Calculated properties

| Compound | Space group | System | Theory | Remark | Result |
|---|---|---|---|---|---|
| amorphous In-Ga-O with In:Ga = 1:5 | - | In atom (bonded to 5 O; 2.61 Å from the defect) at an O vacancy holding two H (charge +2; as one H on metal and a hydroxyl; the missing O was bonded to 3 Ga; nearest metals Ga at 1.9 Å, Ga at 1.9 Å, Ga at 3.1 Å, Ga at 3.8 Å and Ga at 3.9 Å) | HSE06 on r2SCAN geometries | such values missed their lab check, which had only other elements; a learned potential made the glass | nuclear quadrupole interaction constant C_Q(¹¹⁵In) -247 MHz |
| SnSSe-over-HfSe2 heterostructure (S-Sn-Se upward) with a top-layer displacement of 1/6 along the long cell diagonal relative to AbC CaB stacking | - | sites lettered from the bottom, anions in capitals, strained to a common lattice, AbC AbC is at 1/3 | r2SCAN+rVV10 | not checked against measurements | E_rel (reference: AbC AbC stacking) 54.53 meV per unit cell; d_int (distance between the layers' facing atomic planes) 3.455 Å; Δφ (electrostatic potential in vacuum, above minus below) 331.8 mV |
| slab model of the orthorhombic Pca21 Hf0.5Zr0.5O2 (010) surface (free-standing, 6 cation layers) | - | polar axis c, Hf and Zr in alternate planes, with 2 × (O replaced by 2 F) on each face per 27 Å² cell | r2SCAN on r2SCAN+rVV10 geometries | not checked against measurements; the bare film is only metastable; it may have no barrier to the lower form; only metastable | ΔE_rxn per O exchanged for 2 F (clean-slab reference, HF consumed, H2O formed, negative if favored) -2.644 eV |
| amorphous SiO2 surface model (OH coverage = 4.1 nm⁻²) | - | band of the bend of OH bonded to Si (mixed with the motion of the slab's own bonds; the higher in wavenumber of 2 such; one mode per cell) at the reacting site before the step O-H* + SiPh(OMe)3 → O-SiPh(OMe)2* + MeOH, 1.5 nm² cell | r2SCAN+rVV10 | such values missed their lab check in r2SCAN+rVV10; one small patch, and a learned potential made the glass; less sure, as it couples to atoms that were held | harmonic vibrational frequency 868 cm-1 |
| amorphous SiO2 on (-201) β-Ga2O3 | - | Si atom (bonded to 3 O at 1.60 to 1.64 Å and 1 Si at 2.28 Å; 2.6 Å from the defect's centre; 2.5 Å into the amorphous SiO2 from the interface) at an O vacancy (charge 0; 1.3 Å into the amorphous SiO2 from the interface) in a stack | r2SCAN ΔSCF on HSE06 geometries | atoms' shifts narrowly missed their lab check; one small model of the interface; the frozen core made Si's shifts 12% too large in test molecules | Si 2p core-level shift relative to the same atom in the defect-free structure -2.33 eV |
| ZrSiO4 | I41/amd, No. 141 | Al_Si-N_O, charge +3, spin 1/2, about C1 symmetry, nucleus: Zr with 8 O at 2.02 to 2.44 Å, 3.31 Å from the atom with the most spin | r2SCAN on HSE06 geometries | the isotropic part lacks core polarization; in a test radical the isotropic part was over 25% off the all-electron value | b(⁹¹Zr) (axial hf coupling, A∥ = a + 2b) -3.36 MHz |
| first transition state in the aqueous cleavage of the Ge-O bond of Ge(OH)3-OSiH3 (a cluster model of SiGe's oxide) by OH⁻ | - | 1 further explicit water, etchant at 1 mol/L, associative path; at this point: Ge-O forms and 2 H transfers | ωB97M-V/SMD//B3LYP-D4 | - | Wiberg bond index (WBI) for the Ge-O bond to the departing group 0.65; IAO charge on the central Ge atom 1.72 e; intrinsic atomic orbital (IAO) charge of the departing oxygen -1.00 e; Ge-O Wiberg bond order (forming bond) 0.21 |
| CH2CHCH2-precovered Ru(0001) (2.9 CH2CHCH2 per nm²) with adsorbed NH2 | - | 1.02 nm² cell | r2SCAN+rVV10//rev-vdW-DF2 | the same calculation in rev-vdW-DF2 missed its lab check on clean surfaces | reaction energy of formation from gaseous NH3 and gaseous H2 -0.69 eV; coverage-induced change in adsorption energy from the clean surface (positive if weaker) 0.12 eV |
| CH3C(CH2)NH2 on a NiSi(010) surface terminated by both Ni and Si atoms (indexed with b < a < c) | - | - | detailed balance with unit sticking on RPBE//rev-vdW-DF2 | the same calculation in rev-vdW-DF2 missed its lab check on binding energies | common logarithm of the desorption rate coefficient k_des in s⁻¹ at 200 °C 7.2; common logarithm of the desorption rate coefficient k_des in s⁻¹ at 300 °C 9.3; common logarithm of the desorption rate coefficient k_des in s⁻¹ at 400 °C 10.7 |
| aqueous cleavage of the In-O bond of In(OH)2(H2O)-OSn(OH)3 (a cluster model of an oxide of In, Ga, Zn or Sn, such as IGZO or ITO) by HF2⁻ | - | 3 further explicit waters, etchant at 1 mol/L, a path on which the metal first binds the new group | LC-ωPBE-D3(BJ)/SMD//B3LYP-D4 | this method missed its lab check; includes the metal's uptake of water; the metal may hold too few waters; forms with a further bridge, which can be much lower, were left out | ΔG of the product complex vs. separated reactants (25 °C) -110.7 kJ/mol |
| wurtzite GaN | - | Mo_i defect, charge +3, spin 3/2, about Cs symmetry, nucleus: Mo with 6 N at 2.04 to 2.45 Å and 5 Ga at 2.44 to 2.69 Å, part of the defect and with the most spin | r2SCAN on HSE06 geometries | - | net spin within the atom's Voronoi cell 2.058 electrons |
| zircon-type HfSiO4 | - | P_Si-Ti_Hf, charge 0, spin 1/2, about C2v symmetry, nucleus: O with 1 Si at 1.63 Å, 1 Ti at 2.10 Å and 1 Hf at 2.25 Å, 2.1 Å from the atom with the most spin, mean of 2 alike | HSE06 hybrid DFT | - | Fermi contact hyperfine coupling a_iso of ¹⁷O 4.86 MHz; ¹⁷O anisotropic HFCC A_aniso (A∥ = A_iso + 2A_aniso) -0.18 MHz; nuclear quadrupole coupling constant of ¹⁷O -3.22 MHz; nuclear quadrupole coupling asymmetry η 0.88; net spin within the atom's Voronoi cell -0.002 electrons; s-orbital spin population in the atom's PAW sphere -0.001 electrons |
| gaseous YH | - | name: yttrium monohydride | binary-encounter-Bethe (BEB) theory on G0W0 levels//ωB97X-D3(BJ) | not checked against measurements | ionization rate constant Kiz for Maxwellian electrons at Te = 2 eV 3e-15 m³/s; ionization rate constant Kiz for Maxwellian electrons at Te = 3 eV 1.1e-14 m³/s; ionization rate constant Kiz for Maxwellian electrons at Te = 5 eV 3.7e-14 m³/s; ionization rate constant Kiz for Maxwellian electrons at Te = 10 eV 1e-13 m³/s |
| NbSi2 | P6222, No. 180 | C_i defect | RPBE | not checked against measurements | relative formation energy of C (most stable site = 0) under extreme Si-rich conditions, at which a native defect forms at no energy cost 0.78 eV |
| HfO2(001) (monoclinic, clean surface) | - | C atom (bonded to 2 O, and to O and Hf of the surface) of intact adsorbed CO2, coverage 0.95 per nm² | r2SCAN+rVV10 | the surface is metastable, as it has a lower form | shortest C–O bond length 1.25 Å; max. C-O bond distance 1.31 Å; C(adsorbate)-O(surface) bond distance 1.30 Å; C(adsorbate)-Hf(surface) bond distance 2.65 Å; height h above the top non-H atom of the adsorbate-free slab 0.3 Å |
| SiHMe3 adsorbed on bare rutile TiO2(110) | - | coverage 0.87 per nm², reacted: split into SiC3H9 (on O) and OH (with O from the surface, unbound), 1 Si-H bond opened | RPBE-D3//r2SCAN+rVV10 | not checked against measurements; electrons probably enter the slab's conduction band, so it's sensitive to the cell and method; depends on the slab's thickness; other products may be lower | reactive chemisorption energy, gas-phase reference (negative = exothermic) -1.14 eV |